Simulation summary

We ran HSE06 on a sheet of GeBi₂Te₄ and found that its calculated energy gap is 0.63 eV. We ran HSE06 on Cd₂SSe (space group P3m1) and found that its calculated energy gap is 1.46 eV. We ran PBE+D3(BJ) on a sheet of TaSe₂ and found that its formation enthalpy is -0.68 eV/atom. We ran vdW-DF-cx on YAgSn (space group P6₃mc) and found that its calculated energy gap is 0.00 eV. When Fe₂Co₂PdPtNi₂ (space group Pmmm) (m/n superlattice, m = 1, n = 1) is calculated with revTPSS, the D(E) averaged from about 0.4 eV below to about 0.4 eV above EF is 0.656 states/eV per atom, the spin polarisation of the electronic states near the Fermi level is -45.67 % and the maximum spin magnetic moment on a single atom is 2.913 μ_B. We ran LAK on a sheet of Bi₂Se₂Te and found that its calculated min. direct gap is 1.920 eV. We ran PW91 on cubic SrZrO₃ and found that its electron effective mass m* is 0.50 m_0. We ran PBE on Mg₂Pt₂TlHgSi₂ (space group P3m1) (m/n superlattice, m = 1, n = 1) and found that its D(E) averaged from about 0.4 eV below to about 0.4 eV above EF is 0.333 states/eV per atom. We ran HSE06@PBE on a sheet of PtS2 (two layers, turned 180°, S over S) and found that its IP is 6.62 eV. When NiRuGeSi (space group P1) (2 + 2 superlattice) is calculated with PBE, the volumetric mass density is 8.275 g/cc, the average nearest-neighbor distance is 2.405 Å, the cell parameter a is 4.695 Å, the cell length b is 4.708 Å, the lattice parameter c is 4.731 Å and the average bond length from Ru to its 13 closest atoms is 2.706 Å. When In₂AlGaAsSb₃ (space group Pm) (m/n superlattice, m = 2, n = 2) is calculated with PBE, the average bond length from Al to its 4 closest atoms is 2.670 Å and the average bond length from Ga to its 4 closest atoms is 2.673 Å. When Nb₂AsP (space group Imm2) is calculated with PBE, the formation enthalpy is -0.86 eV/atom.